First-principles data

ordered CdTe0.5Se0.5 [I-42d] | r2SCAN+rVV10 and r2SCAN | largest longitudinal e 0.17 C/m² | largest longitudinal d 4.1 pC/N | largest shear d 7.3 pC/N | size of hydrostatic d 0.0 pC/N | largest longitudinal g 44.4 mV m/N | largest thickness coupling k2 0.4 %
ZnMgSi2P4 [I-4] | r²SCAN | largest longitudinal e 0.11 C/m² | largest longitudinal d 1.0 pC/N | largest shear d 1.7 pC/N | size of hydrostatic d 0.0 pC/N | largest longitudinal g 10.0 mV m/N | largest thickness coupling k2 0.1 %